crystal & symmetry & functional & orbital-resolved DOS at EF for Ga 4s (eV⁻¹ per Ga atom) & orbital-resolved DOS at EF for Ga 4p (eV⁻¹ per Ga atom) & orbital-resolved DOS at EF for Al 3p (eV⁻¹ per Al atom) \\
\hline
Al5Ga4 & Cmmm, No. 65 & DFT-r2SCAN & 0.10 & 0.27 & 0.21 \\